First-principles data

According to r²SCAN, PuRh3 (Pm-3m) has an ε_2^inter(3 eV) of 9.8 and an ε_2^inter(5 eV) of 13.
At the r²SCAN level, Ga4Pd3NiY2 (P-4m2, tetragonal) shows a n(Y 4d) per atom summed over filled states of 1.9, an Y 4d-band center vs. E_F (occupied states) of -2.47 eV, a n(Ni 3d) per atom summed over filled states of 8.8, a Ni 3d-band center vs. E_F (occupied states) of -1.85 eV, a n(Pd 4d) per atom summed over filled states of 9.2 and a Pd 4d-band center vs. E_F (occupied states) of -3.72 eV.